Formula; Space group; Case; Functional; Remark; ZFS parameter D (spin-spin only) [MHz]; Spin-spin ZFS parameter abs(ESS) [MHz]
tetragonal zirconium orthosilicate; I41/amd, No. 141; N on the O site, charge state +3, total spin 1, approximate point group C1; HSE06 hybrid DFT; "such values missed their lab check; this charge is never the stable one; a lower, rearranged state exists; not corrected for spin contamination"; 45480; 262